DFT results

According to r²SCAN+rVV10, the reaction C-H* + RuO4 → C-(RuO4·H)* at a full inhibitor layer of butylphosphonic acid (bound by BuPO3H2 + OH* → PC4H10O3* + H2O; 0.7 per nm²) on methylated amorphous SiO2 with 2.8 Si-CH3/nm² and 1.4 OH/nm² (model of SiOCH) (supercell area of 1.45 nm²) (remark: not checked against measurements; one patch of a glass that a learned potential made; the slab may have a lower form) has a transition-state energy (relative to the separated reactants) of 0.90 eV, an activation barrier (from the adsorbed state) of 1.33 eV, a shift of the transition-state energy by the inhibitor (inhibited less uninhibited surface, each at its best site) of 0.12 eV and a reaction energy (from the separated reactants to the adsorbed products) of -0.91 eV.